DFT results

Q: What does PET-OMAD-S (machine-learned potential) give for TaMoO4 (I41md)?
A: The volume is 11.3 Å³/atom.

Task: estimate the SCAN result for Mg2Al2Se3Te2 (P-3m1).
Answer: calculated widest gap near the Fermi level 2.196 eV and calculated gap between filled and empty levels 2.196 eV

Q: What does MS-PBEl give for a LaNi2BiSb(100) slab (P4/nmm, #129) (9.1-Å-thick slab)?
A: The density of states within about 0.2 eV of the Fermi level is 0.632 states/eV per atom.

Q: What does HISS give for CeRh2Ge2 (I4/mmm, #139)?
A: The calculated band gap is 0.00 eV.

Q: What does r2SCAN give for a PtAl3(100) slab (Pnma, #62) (10.2-Å-thick slab)?
A: The surface energy is 1.59 J/m2.

Q: What does HSE06 give for a (0001) thin film of Co3Zn2Ge2 (thickness ≈ 13 Å, indices referred to the ordered cell, Cd substituted for the outermost Zn)?
A: The density of states within about 0.2 eV of the Fermi level is 0.377 states/eV per atom.

Task: estimate the rev-vdW-DF2 result for Sb2AsTeS (C2/m, #12).
Answer: volume 27.4 Å³/atom

Q: What does HISS give for a CaHgO2(11-20) slab (P63/mmc, #194) (5.3-Å-thick slab)?
A: The calculated band gap is 4.32 eV.

Q: What does r²SCAN+rVV10 give for cobalt(II) hexafluoroantimonate (CoSb2F12) (P-1, #2)?
A: The net moment is 0.20 μB/atom.

Q: What does vdW-DF2 give for a (101) slab of lanthanum tantalate (LaTaO4) (I41/a, #88) (9.7-Å-thick slab) (remark: doubtful: it includes the strain energy of another functional's geometry)?
A: The surface energy is 1.05 J/m2.

Q: What does HSE06 give for neutral Ga on the As site (site 1 of 2) in Ga6NP3As2 (Pm, #6) (24 atoms/cell)?
A: The calculated gap between filled and empty levels is 0.000 eV.

Q: What does DD-RSH-CAM give for Bi2Sb4Te9 (P3m1, #156)?
A: The calculated widest gap near the Fermi level is 0.402 eV and the calculated gap between filled and empty levels is 0.402 eV.

Task: estimate the r2SCAN result for Y5CuIn4 (P4/mmm, #123).
Answer: lattice constant a 3.538 Å, lattice constant c 20.25 Å, density 6.338 g/cm³, mean distance to the nearest neighbour 3.195 Å and shortest distance between two atoms 3.010 Å

Q: What does HSE06 give for a Ni2AlP(010) slab (P21/c, #14) (10.9-Å-thick slab) (remark: doubtful: it includes the strain energy of another functional's geometry)?
A: The surface energy is 1.60 J/m2.

Task: estimate the HSE06 result for the (100) surface of Bi2O2S (Pnnm) (5.7 Å film).
Answer: surface energy 0.48 J/m2

Q: What does optB88-vdW give for a Sn dopant on a Si site (next to 10 Mo) in WMo9Ge4Si2 (P1, #1) (1/4 substitution)?
A: The density of states within about 0.4 eV of the Fermi level is 0.649 states/eV per atom.

Task: estimate the r²SCAN-L result for ScBi2SbSe6 (Cm, #8) (remark: doubtful: it includes the strain energy of another functional's geometry).
Answer: energy of formation -0.73 eV/atom

Q: What does HISS give for an orthorhombic yttrium indium oxide(100) slab (8.7-Å-thick slab)?
A: The electron affinity is 3.23 eV.

Task: estimate the SG4 result for the (110) surface of Ni4ZnAl3 (P4/mmm) (10.1 Å film).
Answer: work function 4.74 eV

Task: estimate the r2SCAN result for TaNb2Mo3 (Cmm2).
Answer: density of states within about 0.2 eV of the Fermi level 0.672 states/eV per atom

Task: estimate the HSE03 result for Sr2CaNbO6 (P21/c).
Answer: density of states within about 0.4 eV of the Fermi level 0.751 states/eV per atom

Task: estimate the LDA result for YIr5 (P6/mmm) (remark: doubtful: it includes the strain energy of another functional's geometry).
Answer: energy of formation -0.21 eV/atom

Q: What does HSE06 give for a neutral Co interstitial in Sc3CoAl5 (Amm2) (36-atom cell, from the pure elements) (remark: doubtful: it includes the strain energy of another functional's geometry)?
A: The defect formation energy is 1.04 eV.

Task: estimate the r2SCAN result for an Au2Pd3Sn2(001) slab (C2/m, #12) (6.5-Å-thick slab).
Answer: density of states within about 0.2 eV of the Fermi level 0.418 states/eV per atom

Q: What does r²SCAN+SOC give for Sr8PtBi5 (I-4, #82)?
A: The density of states within about 0.4 eV of the Fermi level is 0.384 states/eV per atom.

Q: What does r2SCAN give for a (100) film of WIr3 (about 9 Å thick ({0001} on the underlying hexagonal axes), with Co for the outermost Ir)?
A: The net moment is 0.49 μB/atom.

Task: estimate the PBEsol result for the (010) surface of MgCu2O3 (Pmmn) (4.7 Å film).
Answer: surface energy 1.47 J/m2

Task: estimate the MS-B86bl result for a neutral C vacancy (site 4 of 4) in Hf4Zr3C7 (R-3m) (42-atom cell).
Answer: density of states within about 0.4 eV of the Fermi level 0.153 states/eV per atom

Q: What does r2SCAN give for a neutral P vacancy in a sheet of SiP (64-atom cell)?
A: The height between the outermost atoms is 4.458 Å, the mean outward shift of the defect site's first shell of neighbours is -0.193 Å and the largest shift of a host atom is 0.487 Å.

Q: What does HSE06 give for a Sc3Zr(110) slab (P4/mmm, #123) (11.3-Å-thick slab)?
A: The density of states within about 0.2 eV of the Fermi level is 1.097 states/eV per atom.

Q: What does PBEsol give for copper germanium sulfide (Cu2GeS3) (Cmc21, #36) (remark: without LO-TO splitting)?
A: The top optical phonon is 396 cm-1.

Q: What does PBEsol give for a H dopant on an O site (site 2 of 3) in Ruddlesden–Popper Sr3Ti2O7 (1/14 substitution) (remark: doubtful: the cell isn't fully relaxed)?
A: The net spin moment of the cell is 0.405 μB and the largest spin moment on one atom is 0.137 μB.